In2Ga2P3Sb (Amm2), +4.5% shear strain between [001] and [010] by HSE06 (remark: doubtful: the step to a band edge, which was taken from another method's bands, may not hold here) -> theoretical band gap E_g 0.00 eV
h-BN (P63/mmc), +2% uniaxial strain along [11-20] by rev-vdW-DF2 -> theoretical band gap E_g 3.42 eV [experiment: unstrained BN (hexagonal, P63/mmc): band gap = 6.4 eV (approximate)]
ordered Ge1.5Si1.5N4 (P-6), +1.6% biaxial strain in the (0001) plane by PET-OMat-S (machine-learned potential) -> V/N 11.9 Å³/atom
MgAg2 (P63/mmc) by PET-OMat-S (machine-learned potential) -> E_f -0.09 eV per atom
Lu2HfSiO7 (Cm) by PBEsol -> average electron effective mass 0.44 m_0
InAl2P2As (P3m1) by GFN1-xTB (tight binding) -> V/N 23.1 Å³/atom
ScNbO4 (I-4m2) by PBEsol (remark: doubtful) -> average electron effective mass 0.47 m_0
cubic InP (F-43m) by r²SCAN+D4 -> theoretical direct gap E_g,dir 1.096 eV [experiment: band gap = 1.34 eV (zinc blende, 300 K)]